First-principles data

SiC in P3m1, point defect Siᵢ / r2SCAN with HSE06 band edges (remark: further charges may be stable) / emission linewidth at room temperature for hole capture by the +3 charge state 0.29 eV
In7GaP8 in F-43m, P on Ga's site, in the growth that favours it most / r2SCAN+rVV10 with HSE06 band edges (remark: further charges may be stable) / defect formation energy at mid-gap 1.59 eV
B4 ZnO, (V_Zn + V_Zn) complex / HSE06 / metastable triple acceptor level (2−/3−) above Ev 1.57 eV / metastable triple acceptor level (2−/3−) below Ec 0.96 eV
Bi₆SeO₁₂ in R-3, point defect Cl_O, Wyckoff position 18f (0.04, 0.16, 0.89), chemical potentials set by the host's decomposition products / r2SCAN with HSE06 band edges / formation energy at the VBM for charge state +1 0.26 eV / formation energy at the VBM for charge state -1 2.98 eV
Al₂SbAs in I-42d, point defect Asᵢ / r2SCAN+rVV10 with HSE06 band edges / double donor level (2+/+) above Ev 0.12 eV / double donor level (2+/+) below Ec 1.71 eV / acceptor ionization energy (0/−) 0.83 eV / acceptor level (0/−) below Ec 1.00 eV
PbCa₂ in Pnma, point defect C_Pb, in the growth regime where the defect forms most readily / r2SCAN with HSE06 band edges / defect formation energy at mid-gap 2.03 eV
Bi14Mo5O36 in C2, interstitial H / r2SCAN with HSE06 band edges (remark: further charges may be stable) / zero-phonon line for hole capture in charge state 0 2.83 eV / Franck–Condon shift for hole capture at charge 0 0.94 eV / average phonon energy for hole capture in charge state 0 69 meV / classical activation barrier to radiationless hole capture at a centre of charge 0 0.96 eV / free-to-bound emission peak (radiative hole capture, initial q = 0) 1.89 eV / emission linewidth at room temperature for hole capture by the 0 charge state 0.64 eV
CuSb₆O₁₆S₂(001) surface in P-1, O termination above O and S, from the bulk band edges / HSE06 / ionization potential 7.68 eV